Computed values

At the HSE06 level, Re on In's site in bixbyite In2O3 (space group Ia-3) (on the In site with 6 O neighbours at a mean 2.18 Å, net spin 2 μB at charge +2 and 3 μB at charge +1, in a metastable form at charge +2) (remark: such energies were too low in their lab check) shows a vertical photoionisation energy for electron release from charge state +1 of 1.71 eV.
According to r2SCAN, a hafnium vacancy defect complexed with hydrogen at an interstitial site in baddeleyite-type HfO₂ (M_tot = 0 μ_B at q = +1, M_tot = 1 μ_B at q = 0, metastable state at q = 0) (remark: the host also self-traps holes; such energies were too low in their lab check) has a vertical excitation energy from the VBM to the defect level, initial charge state +1 of 4.37 eV.
According to DD-r²SCAN, arsenic at the zinc position in zincite (ZnO) (net spin moment: 0 μB for charge +3, 1 μB for charge +2) (remark: one charge is never the lowest (negative U); such values missed their lab check) has a vertical photoionisation energy for electron release from charge state +2 of 2.47 eV and a vertical emission energy for recombination of a valence band hole with the defect in charge state +2 of 0.88 eV.